Computed values

We ran DFT-r2SCAN on an O atom (neighbours Ga at 1.89 Å (which has 3 O), Zn at 2.03 Å (4 O), Ga at 2.10 Å (5 O), In at 2.28 Å (6 O); 2.68 Å from the defect) at an O vacancy (charge +1; the missing O was bonded to 1 In, 1 Ga and 2 Zn; nearest metals Ga at 1.7 Å, In at 2.4 Å, Zn at 2.4 Å, Zn at 2.9 Å and Zn at 3.4 Å) in a-InGaZnO4 model prepared by cooling at 270 K/ps (remark: a learned potential made the glass; the structure isn't a minimum in HSE06; this form is never the stable one in HSE06) and found that its spin-up minus spin-down s-electron count in the atomic PAW sphere is 0.005 electrons and its p spin population ρp inside the atom's PAW sphere is 0.047 electrons.